compound  symmetry  case  theory  remark  result
Cl replacing Cu at the Σ5 (310) symmetric tilt boundary about [001] in the θ phase CuAl2  -  1 solute atom per 0.91 nm²  DFT-PBEsol  not checked against measurements; the solute relaxes over 1 Å off that site  segregation energy from its most stable form, off the lattice sites beside an empty Cu site, in bulk CuAl2 (negative if bound) (most stable site) -0.82 eV
Si(100)-(2×1), with one Cl on each dimer atom  -  etch step (*Si)2(*SiCl)SnCl + Cl2(g) → (*Si)2SnCl2 + *SiCl2 (Cl2 breaking the Sn-Si dimer bond; Sn in place of the reacting Si atom), 1.18 nm² cell  rev-vdW-DF2//r2SCAN+rVV10  not checked against measurements; other bonds change too; the product isn't quite the equation's  reaction energy from separated reactants to product -1.90 eV
Ta2C  P-3m1  Cd migration by the interstitial mechanism  RPBE on r2SCAN geometries  not checked against measurements  activation energy for migration within the (001) plane 3.29 eV; E_m (3D), upper bound 3.84 eV; highest saddle-point energy along the Cd diffusion path relative to bulk Cd 11.80 eV; true interstitial energy above the ground-state configuration on a host lattice site 0.49 eV; E_m for the direct interstitial mechanism, solute never residing on a host site 2.94 eV
the aqueous cleavage of the Si-O bond of Si(OSiH3)F2-OSiH3 (a cluster model of SiO2) by acid hydrolysis with H3O⁺  -  1 further explicit water, etchant at 1 mol/L, associative path  r2SCAN-D4/SMD//B3LYP-D4  this method missed its lab check; with so few waters the separated reactants lie too high, so the etchant seems too reactive  free energy ΔG of the fourth reaction intermediate referenced to infinitely separated reactants (adduct, 25 °C) 90.9 kJ/mol; G_rel of the 5th intermediate (adduct, T = 25 °C, referenced to separated reactants) 89.9 kJ/mol; fourth transition-state free energy with respect to infinitely separated reactants (silicon–oxygen bond cleavage, 25 °C) 90.9 kJ/mol; G_rel of the product complex (25 °C, reference: infinitely separated reactants) 63.4 kJ/mol
wurtzite zinc(II) oxide  -  point defect Ir_Zn, overall spin moment 0 μB when the defect charge is +3, 1 μB when it is +2  HISS  such values missed their lab check  E(q = +3, R_eq of q = +2) − E(q = +3, R_eq of q = +3) 1.21 eV; Huang–Rhys factor on the q = +3 potential energy surface, starting from the q = +2 structure 37; ħΩ (charge +3, +3/+2 configuration coordinate) 29 meV; E(q = +2, R_eq of q = +3) − E(q = +2, R_eq of q = +2) 1.35 eV; Huang–Rhys factor on the q = +2 potential energy surface, starting from the q = +3 structure 39; ħΩ (charge +2, +3/+2 configuration coordinate) 31 meV
wurtzite gallium(III) nitride  P63mc  Li_Ga-O_N pair, overall spin moment 1 μB when the defect charge is 0, 0 μB when it is -1  DD-r2SCAN  from an extrapolated curve; such values missed their lab check  E(q = 0, R_eq of q = -1) − E(q = 0, R_eq of q = 0) 0.69 eV; Huang–Rhys factor on the q = 0 potential energy surface, starting from the q = -1 structure 17
adsorbed Ta(CH3)3Cl2 on Si-terminated TaSi2(10-12) carrying 13.8 pre-adsorbed H per nm²  -  lateral cell area: 1.53 nm²  rev-vdW-DF2  this method missed its lab check on clean surfaces; it binds differently on the clean surface  E_ads − E_ads(clean surface), positive if weaker 0.66 eV
magnesia  Fm-3m  Al_Mg-B_Mg pair, charge +1, spin 1/2, about Cs symmetry, nucleus: Al with 6 O at 1.91 to 2.07 Å, part of the defect, 3.5 Å from the atom with the most spin  DFT-HSE06  -  spin density integrated over the atom's Voronoi cell -0.001 electrons
Ge(111), with one H on each top Ge atom, after replacing 4.8 H per nm² by Br  -  1.25 nm² cell  rev-vdW-DF2//r2SCAN+rVV10  r2SCAN+rVV10 missed its lab check on level shifts  vacuum level offset between the modified and unmodified surfaces (modified minus unmodified), referenced to the bulk-like region of the slab 1.03 eV
product complex of the gas-phase protolysis Ru(C2H5)Cp(CO)2 + PH3 → Ru(C2H5)(PH2)(CO)2 + CpH  -  calculated as a singlet  r2SCAN-D4//ωB97X-D3(BJ)  not checked against measurements  298 K enthalpy referenced to the isolated reactants 72.6 kJ/mol
titanium trialuminide  I4/mmm  vacancy-mediated migration of chromium, Cr_Al + V_Al start, lowest-energy pair with Cr on the Ti site, rich limits from the elemental phases or spontaneous vacancy formation, competing phases ignored  DFT-r2SCAN  this method missed its lab check; an upper bound; diffusion in real samples may be far faster  Q with thermal equilibrium vacancies (Ti-rich limit) 2.80 eV; Q with thermal equilibrium vacancies (Al-rich limit) 3.39 eV
CH4* → CH3* + H* step on an Ru(10-15) surface pre-dosed with 7.4 CH3 per nm²  -  lateral cell area: 1.35 nm²  optB88-vdW//rev-vdW-DF2  not checked against measurements  surface reaction energy ΔE, each adsorbate in its own cell 0.63 eV
yttrium-doped HfO2 in the polar Pca2_1 phase, Y on 12.5% of cation sites with compensating V_O on 3.12% of O sites  -  (001) epitaxial film, biaxial strain of -2%, alloy modelled by one Hf28Y4O62 SQS, spatially uniform switching by oxygen transit through the metal planes, via Pbcm  r2SCAN+rVV10  -  mean displacement of the anion sublattice relative to the cation sublattice 0.767 Å; path-averaged Z* per anion -1.97 e
O-substituted NbN(100) (10.3 N per nm² replaced, starting from the bare surface)  -  reaction N(surface) + 1/2 O2(g) → O(surface) + 1/2 N2(g), A = 0.78 nm² per surface cell  RPBE//r2SCAN+rVV10  not checked against measurements; a rebuilt layer, which a real surface needn't reach  average reaction energy from zero to this coverage -2.07 eV
c-boron nitride  -  point defect B_N, charge +3, spin 1/2, about C1 symmetry, nucleus: B with 3 N at 1.48 to 1.60 Å and 1 B at 1.67 Å, 1.67 Å from the atom with the most spin  r2SCAN on HSE06 geometries  this charge is never the stable one; in a test radical the isotropic part was over 25% off the all-electron value  ¹¹B Fermi contact term A_iso 43.9 MHz; ¹¹B anisotropic hyperfine constant b (A∥ = a + 2b) 12.5 MHz
CH3CH2CH2CH adsorbed on Al/Ru-terminated RuAl(110)  -  -  rev-vdW-DF2  this method missed its lab check; some starts fell apart, so it may be short-lived  formation energy with CH4(g) and H2(g) as reference states 2.18 eV